Calculations on SrMgCuGe2 (I-4m2) with r²SCAN yield a colour CIELAB (L*) of 72, a colour CIELAB (a*) of -1, a colour CIELAB (b*) of -3 and a colour CIELAB (C*) of 3. With r²SCAN, we obtain for YCu2In (Pmma, #51) a resistivity times mean free path along worst axis of 23.3 ×10⁻¹⁶ Ω m². With r²SCAN, we obtain for Ba4Ag3Al (Pmm2) a colour CIELAB (L*) of 76, a colour CIELAB (a*) of 2, a colour CIELAB (b*) of 11 and a colour CIELAB (C*) of 12. With r²SCAN shifted to the HSE06 gap, we obtain for β-Na2UO4 (Pbca, #61) a refractive index at 589 nm (along a) of 1.94, a refractive index at 589 nm (along b) of 1.93 and a refractive index at 589 nm (along c) of 1.92. Calculations on Cs2MnH6 (P63mc, #186) with r²SCAN yield an electron density of states mass of 11 m_e, an effective density of conduction states at 300 K of 9.4e+20 per cm³, a distance to the next conduction band of its spin of 0.00 eV, a distance to the conduction bottom of the other spin of 0.20 eV, a hole mass of 8.1 m_e and a hole density of states mass of 12 m_e. Calculations on C22H30CdCl2N10O6S2 (P-1, #2) with r²SCAN+rVV10 yield an electron density of states mass of 6.0 m_e, an effective density of conduction states at 300 K of 3.7e+20 per cm³, a distance to the next conduction band of 0.05 eV, a hole mass of 4.5 m_e, a hole density of states mass of 6.8 m_e and an effective density of valence states at 300 K of 4.5e+20 per cm³. With r²SCAN, we obtain for CrCo7 (Fm-3m, #225) a nearest neighbours (Co–Co) of 2.50 Å and a nearest neighbours (Cr–Co) of 2.50 Å. With r²SCAN, we obtain for Hf2ON2 (P1, #1) a nearest neighbours (Hf–N) of 2.06 Å and a nearest neighbours (Hf–O) of 2.13 Å.